compound  case  functional  remark  result
H-terminated Si(111) (one H per surface Si atom)  etch step (*Si)3Si• + PF5(g) → (*Si)3SiF + PF4(g) (the dangling bond taking F from PF5), simulation cell of 1.15 nm²  HSE06-D3(BJ)//r2SCAN+rVV10  not checked against measurements  adsorption energy before reaction (negative if bound) -0.25 eV; reaction energy (from the separated reactants to the separated products) -0.16 eV; reaction energy (from the separated reactants to the adsorbed products, before desorption) -0.42 eV; desorption energy of the gaseous product 0.26 eV
α-cristobalite SiO$_2$(101) with a single-silanol surface concentration of 4.9 × 10¹⁴ cm⁻²  reaction O-H* + SiH2(NEt2)2 → O-SiH(NEt2)2* + H2 (first ligand exchange), in-plane supercell area of 1.63 nm²  RPBE//r2SCAN+rVV10  not checked against measurements  adsorption energy before reaction (negative if bound) 0.21 eV; reaction energy (from the separated reactants to the separated products) -0.59 eV; reaction energy (from the separated reactants to the separated products, at the best site found) -0.41 eV; reaction energy (from the separated reactants to the adsorbed products, before desorption) -0.35 eV; desorption energy of the gaseous product -0.24 eV